{"compound": "Ir(CH2CHCH2)* → Ir* + CH2CHCH2* on the Ir(211) surface", "method": "RPBE//rev-vdW-DF2", "energy barrier for the surface reaction from the adsorbed initial state [eV]": 1.24}
{"compound": "splitting of molecularly adsorbed I2 into 2 I adatoms on the Si-terminated IrSi(011) facet (axes ordered b < a < c)", "method": "optB88-vdW//rev-vdW-DF2", "remark": "the same calculation in rev-vdW-DF2 missed its lab check; the saddle is mainly another motion than the bond's breaking", "energy barrier for the surface reaction from the adsorbed initial state [eV]": 0.01, "apparent activation energy relative to the gas-phase reactant [eV]": -1.09}
{"compound": "O-transfer step from adsorbed PF2O to the Mo(110) surface, PF2O* → PF2* + O*", "method": "rev-vdW-DF2", "remark": "this method missed its lab check", "energy barrier for the surface reaction from the adsorbed initial state [eV]": 0.52}
{"compound": "reaction Rh(cod)(Cp)* → Rh(Cp)* + cod* on Rh(111) precovered with 5.7 NH per nm²", "system": "1.57 nm² cell, cod: 1,5-cyclooctadiene", "method": "r²SCAN+rVV10//rev-vdW-DF2", "remark": "the same calculation in rev-vdW-DF2 missed its lab check on clean surfaces' barriers; DFT didn't follow the whole path; the slab's lower magnetic state isn't used", "energy barrier for the surface reaction from the adsorbed initial state [eV]": 2.43, "apparent activation energy relative to the gas-phase reactant [eV]": 1.15}
{"compound": "reaction TiCl* → Ti* + Cl* on Si/Ti-terminated C54-TiSi2(131) (axes a < b < c)", "method": "RPBE//rev-vdW-DF2", "energy barrier for the surface reaction from the adsorbed initial state [eV]": 0.87}
{"compound": "MoNF4* dissociation to MoF4* and N* on β-Mo2N(001) (Mo/N termination)", "method": "rev-vdW-DF2", "remark": "this method missed its lab check", "energy barrier for the surface reaction from the adsorbed initial state [eV]": 1.52}
{"compound": "reaction AlH2(CH3CH(CH3)O)* → AlH(CH3CH(CH3)O)* + H* on Al-terminated γ-TiAl(110)", "method": "RPBE//rev-vdW-DF2", "remark": "the saddle has no imaginary mode on a rigid slab", "energy barrier for the surface reaction from the adsorbed initial state [eV]": 0.15, "apparent activation energy relative to the gas-phase reactant [eV]": -1.47}
{"compound": "the reaction NH2N* → NHN* + H* on N/Ti-terminated TiN(100)", "method": "r²SCAN+rVV10//rev-vdW-DF2", "remark": "the same calculation in rev-vdW-DF2 missed its lab check", "energy barrier for the surface reaction from the adsorbed initial state [eV]": 1.05}
{"compound": "the reaction Hf(NH2)Cl* → Hf(NH)Cl* + H* on Hf/N-terminated HfN(100)", "method": "RPBE//rev-vdW-DF2", "remark": "the program warned about an electronic state; the barrier may be too low, as DFT didn't follow the whole path", "energy barrier for the surface reaction from the adsorbed initial state [eV]": 0.84}
{"compound": "cyclo[C(C(CH)(CH3))CHCHC(CH3)CHCH]* → cyclo[C(C(C)(CH3))CHCHC(CH3)CHCH]* + H* on Ru(0001)", "method": "r²SCAN+rVV10//rev-vdW-DF2", "remark": "the same calculation in rev-vdW-DF2 missed its lab check", "energy barrier for the surface reaction from the adsorbed initial state [eV]": 0.36}
{"compound": "reaction SiH3Cl* → SiH3* + Cl* on Ru/Si-terminated CsCl-type RuSi(110)", "method": "rev-vdW-DF2", "remark": "this method missed its lab check; the saddle has no imaginary mode on a rigid slab; it probably has a faster way to split", "energy barrier for the surface reaction from the adsorbed initial state [eV]": 0.80, "apparent activation energy relative to the gas-phase reactant [eV]": -0.89}
{"compound": "elementary step *Al(Me-amd)(CH3) → *Al(Me-amd) + *CH3 over Al/Ir-terminated IrAl(110)", "system": "Me-amd: N,N'-dimethylacetamidinate", "method": "optB88-vdW//rev-vdW-DF2", "remark": "the same calculation in rev-vdW-DF2 missed its lab check", "energy barrier for the surface reaction from the adsorbed initial state [eV]": 0.57}
{"compound": "step c-[CH(SiI3)CHCHCHCH](ad) → c-[CH(SiI2)CHCHCHCH](ad) + I(ad) on the Si-terminated (112) facet of tetragonal-phase MoSi2", "method": "r²SCAN+rVV10//rev-vdW-DF2", "remark": "the same calculation in rev-vdW-DF2 missed its lab check; the barrier may be too low, as DFT didn't follow the whole path", "energy barrier for the surface reaction from the adsorbed initial state [eV]": 0.63, "apparent activation energy relative to the gas-phase reactant [eV]": -1.61}
{"compound": "reaction ZrCpCl* → ZrCl* + (Cp)* on Si-terminated ZrSi2(021) (axes c < a < b)", "method": "rev-vdW-DF2", "remark": "this method missed its lab check; DFT didn't follow the whole path", "energy barrier for the surface reaction from the adsorbed initial state [eV]": 1.75}
{"compound": "the reaction AlClI3* → AlClI2* + I* on Al/Sc-terminated Al3Sc(111)", "method": "optB88-vdW//rev-vdW-DF2", "remark": "the same calculation in rev-vdW-DF2 missed its lab check; further bonds break past the saddle", "energy barrier for the surface reaction from the adsorbed initial state [eV]": 0.25}
{"compound": "reaction Cu(cyclo[CH2CH2CHCHCH2CHCHCH])(hfac)* → Cu(hfac)* + cyclo[CH2CH2CHCHCH2CHCHCH]* on Al-terminated θ-CuAl2(001)", "system": "hfac: hexafluoroacetylacetonate", "method": "r²SCAN+rVV10//rev-vdW-DF2", "remark": "the same calculation in rev-vdW-DF2 missed its lab check; a pose with a barely broken bond is lower; the saddle has no imaginary mode on a rigid slab; further bonds break past the saddle", "energy barrier for the surface reaction from the adsorbed initial state [eV]": 1.30}